Calculated properties

Compound & Case & Functional & Remark & Result \\
\hline
one Pd dopant at a first-layer Rh lattice site of the Rh(111) slab & - & rev-vdW-DF2 & - & vertical position of Pd above the clean surface's outermost atoms 0.12 Å; displacement Δr of Pd from its nominal lattice site 0.12 Å; distance between Pd and the closest Rh atom 2.72 Å; q$_{Bader}$(Pd) -0.13 e; maximum host-atom displacement 0.03 Å \\
Pd in place of one Si atom in the top plane of the Si-terminated C49-TiSi2(021) surface & axes a < c < b & rev-vdW-DF2 & the real surface would probably be partly covered by its own adatoms; metastable, as the impurity lies lower away from the site & vertical position of Pd above the clean surface's outermost atoms 0.13 Å; displacement Δr of Pd from its nominal lattice site 0.67 Å; distance between Pd and the closest Si atom 2.45 Å; distance between Pd and the closest Ti atom 2.59 Å; q$_{Bader}$(Pd) -0.66 e; maximum host-atom displacement 0.16 Å \\